First-principles data

compound & space group & theory & result \\
\hline
SrCaSn & Pnma & r²SCAN & density 3.90 g/cm³; energy above competing phases -36 meV/atom; cohesive energy 3.18 eV/atom \\
CsBSe3 & P21/c & r²SCAN & density 4.25 g/cm³; energy above competing phases -8 meV/atom; cohesive energy 3.59 eV/atom \\
Hf2InB & P63/mmc & r²SCAN & density 10.56 g/cm³; cohesive energy 5.84 eV/atom; states at Fermi level 0.483 per eV per atom \\
YHf₇Pd₁₆Sn₈ & Fm-3m & r²SCAN & density 11.62 g/cm³; energy above competing phases 50 meV/atom; cohesive energy 5.13 eV/atom; states at Fermi level 0.41 per eV per atom \\